* V_O–F complex near the a-Al2O3/a-SiO2 interface, depth in a-Al2O3 = 5.2 Å, relative to interface 1: HSE06 (remark: one site in one model; one charge is only metastable; the glass itself may hold the carrier; includes a wider rearrangement of the stack; this method missed its lab check) transition level above valence band of amorphous Al2O3 (+1/0) 5.72 eV
* vacant As site near the interface of Al2O3 with As-terminated In0.5Ga0.5As(001), In0.5Ga0.5As side of interface 1 (upper As-terminated (001) face, against Al2O3), 9.7 Å deep, coordinated by 2 Ga + 2 In: HSE06 (remark: one site in one model; one charge is only metastable; the defect moves or rebonds away from this site; not converged with the cell's size; this method missed its lab check) transition level above valence band of amorphous Al2O3 (-2/-3) 4.91 eV, transition level below conduction band of amorphous Al2O3 (-2/-3) 0.52 eV